Calculated properties

a free-standing (100) film of 6 cation layers cut from antipolar orthorhombic (Pbca) HfO2, indexed on a 10.0 × 5.2 × 5.0 Å cell, with 2 HF taken up on each face per 26 Å² cell | PBEsol on r2SCAN+rVV10 geometries (remark: not checked against measurements; sensitive to the arrangement of H) | magnitude of the difference between its faces' vacuum levels 0.00 eV
m-ZrO₂ (010) slab in vacuum (P21/c, 6 cation layers), NH₃ coverage of 1 per 27 Å² on each side | r2SCAN+rVV10 (remark: not checked against measurements; sensitive to the arrangement of H) | magnitude of the difference between its faces' vacuum levels 0.00 eV | change in ionisation energy from the bare film (from the bulk band edge, mean of both faces) -1.41 eV
antipolar o-Hf₀.₅Zr₀.₅O₂ (100) film (Pbca, freestanding, 6 cation layers thick), Miller indices referred to a 10.0 × 5.2 × 5.1 Å cell, alternating Hf and Zr planes, 1 O replaced by NH per 27 Å² cell on each surface | r2SCAN on r2SCAN+rVV10 geometries (remark: not checked against measurements; sensitive to the arrangement of H) | magnitude of the difference between its faces' vacuum levels 0.00 eV